First-principles data

formula	space group	functional	remark	result
KScMnCl₆	P312, No. 149	revPBE0	-	net magnetization 0.56 Bohr magnetons per atom
Ti₂Nb₃CN₄	P6̄m2, No. 187	DFT (PBEsol)	-	incompressibility 298 GPa
Cu3PSe4	I-42m	LDA+U	doubtful	conduction-band effective mass 0.10 m_e
Cs₂PbCl₂Br₂	I4/mmm, No. 139	HSE06 hybrid DFT	-	calculated minimum direct band gap 3.286 eV